First-principles data

compound	space group	case	theory	V/N [Å³/atom]
ordered Ge0.9Si0.1	R3m, no. 160	-2.4% biaxial strain in the (0001) plane	GFN1-xTB (tight binding)	23.4
ordered Si3.5Ge1.5C2	R3m, no. 160	at 1.5 GPa	rev-vdW-DF2	14.2